Simulation summary

formula & symmetry & case & theory & remark & result \\
\hline
(10-11) SrRu2O6 surface & P-31m & film thickness 10.2 Å & MACE-MPA-0 (machine-learned potential) & - & surface energy 0.60 J/m^2 \\
Ta2Te2Se & Pm & - & r2SCAN & doubtful: the cells may differ in a second way, such as a distortion that only some of them made, so their differences needn't come from the stated change & ΔH_mix relative to Ta2Se3 (P21/m) and Ta2Te3 (P21/m) 11.02 meV per atom \\
(100) Pt4Pd3 surface & Immm & film thickness 5.5 Å & PBEsol & - & WF 5.33 eV \\
YRh2Sn & I4/mmm & (100) surface, 6.7 Å film & r2SCAN+SOC & doubtful: it includes the strain energy of another functional's geometry & surface energy 1.28 J/m^2 \\
Ca2RuNiGe2 & P-4m2 & - & PBEsol & - & DOS near E_F (about ±0.4 eV) 0.615 states/eV per atom \\
CaRh2Al2 & P4/nmm & (100) surface, 8.5 Å film & r2SCAN & doubtful & DOS near E_F (about ±0.2 eV) 0.429 states/eV per atom \\
SbSeCl & C2/m & isolated sheet, 1L & r2SCAN+D3(BJ)-ATM & - & electron effective mass 0.27 mₑ \\
MnRuBi3P & Pm & - & MACE-MPA-0 (machine-learned potential) & not the ground state & isotropic shear modulus μ (Hill approximation) 23.37 GPa; isotropic Young's modulus in the Voigt–Reuss–Hill (VRH) scheme 61.66 GPa; maximum zone-centre vibrational frequency of the computational cell 293.4 1/cm; ΔH_mix relative to MnRuP4 (P2/m) and MnRuBi4 (P2/m) 65.97 meV per atom; ν_H 0.319; polycrystalline longitudinal sound velocity 3.005 km/s \\